Calculated properties

Calculations on Ag2 Al9 Ti1 in P4/mmm, tetragonal with OFR2 yield a density of states within about 0.4 eV of the Fermi level of 0.414 states/eV per atom.
Calculations on the (010) facet of Pt1 Sn2 in P2$_1$/c, monoclinic (13.1 Å film) with r²SCAN yield a density of states within about 0.2 eV of the Fermi level of 0.391 states/eV per atom.
With r²SCAN, we obtain for Ge3 Si3 Ta2 Ti1 in C2, monoclinic a shortest distance between two atoms of 2.595 Å.
With GGA-PBEsol, we obtain for Ge1 Sc2 Te1 in P6$_3$/mmc, hexagonal a formation energy of -1.09 eV per atom.
Calculations on Zr5Ni2Pt in P-4m2 with SevenNet-0 (machine-learned potential) yield an elastic constant C44 of 8.87 GPa, a highest zone-centre vibration of the computed cell of 236.4 cm⁻¹, a Poisson's ratio (Hill average) of 0.418, a longitudinal speed of sound in a polycrystal of 4.055 km/s, a transverse speed of sound in a polycrystal of 1.523 km/s and an elastic Debye temperature of 195.4 K.
With r²SCAN+SOC, we obtain for copper at the zinc position in Ag1 Mg5 Zn2 in Fmmm, orthorhombic (1 in 8) (remark: doubtful: it includes the strain energy of another functional's geometry) a substitution energy of 0.00 eV.
With r²SCAN, we obtain for the (100) surface of BiInO3 in Pna21 (11.9 Å film) a computed smallest direct gap of 2.890 eV.
Calculations on Cl1 K1 Mo1 O5 P1 in P4/nmm, tetragonal with r²SCAN+rVV10 yield a volume of 16.7 Å³ per atom.
Calculations on the (0001) surface of hexagonal K3Bi in P63/mmc (5.4 Å film) with HSE yield a surface energy of 0.18 J/m².
With r²SCAN, we obtain for Ga substituting for Zn in ZnGeO3 in Pnma (1 in 8) a lattice constant a of 5.088 Å, a lattice constant b of 7.387 Å, a lattice constant c of 5.012 Å, a mean distance from the doped site to its 4 nearest neighbours of 1.969 Å and a change in volume per atom of 1.693 %.
With r²SCAN+rVV10, we obtain for Mo2Cr3C2 in C2/m a volume of 10.4 Å³ per atom.
With HSE, we obtain for ordered In$_{0.4}$Al$_{0.6}$N in R3m, rhombohedral a computed widest gap near the Fermi level of 2.123 eV and a computed gap between filled and empty levels of 2.123 eV.